r2SCAN meta-GGA gives B at the Σ5 (310)[001] symmetric tilt grain boundary in fcc Ir (substituting for Ir 1.1 Å from the boundary plane, one solute atom per 0.94 nm²) (remark: this method missed its lab check; the solute relaxes over 1 Å off that site) an energy change on moving the solute from an interstitial site in bulk Ir to the segregation site of -0.28 eV.

DFT (PBEsol) predicts that N segregant at the O-terminated Ir(111)/SiO2(0001) coincidence interface (SiO2 as α-quartz) (one solute per 0.83 nm² of interface, lattice-matched at 13:4 surface cells with a 13.9° twist, mismatch strain of -0.4% and -0.4% taken up by SiO2) (remark: not checked against measurements; an idealized interface, with no sites tried inside the SiO2; the partner has distorted) has a lowest segregation energy, referenced to an interstitial site in bulk Ir (negative values favour segregation) of -2.13 eV.

RPBE predicts that H at the coincidence interface of Ir(111) with TiN(001) (one solute atom per 1.02 nm², matched at 16:11 surface cells, rotated by 4.3°, TiN strained by 3.6% and 0.3%) (remark: not checked against measurements; an idealized interface, with no sites tried inside the TiN) has a lowest segregation energy, referenced to an interstitial site in bulk Ir (negative values favour segregation) of -0.72 eV.

r2SCAN+rVV10 gives B-doped Ir(111)/bilayer graphene coincidence interface (interfacial area of 0.83 nm² per solute, 13:16 surface-cell matching, rotated 13.9°, strains of -0.5% and -0.5% applied to the graphene) (remark: not checked against measurements; an idealized interface, with no sites tried inside the graphene) a lowest segregation energy, referenced to an interstitial site in bulk Ir (negative values favour segregation) of -1.31 eV.

r2SCAN meta-GGA predicts that nitrogen at the coincidence-lattice interface of iridium (111) with the (0001) face of β-phase Si3N4 (substitutional at the most loosely packed Ir site, 1.60 nm² per solute, 25:3 supercell matching, rotation 30°, in-plane strain in Si3N4 of 3.2% and 3.2%) (remark: not checked against measurements; an idealized interface, with no sites tried inside the Si3N4; the solute relaxes over 1 Å off that site) has an energy change on moving the solute from an interstitial site in bulk Ir to the segregation site of -0.86 eV.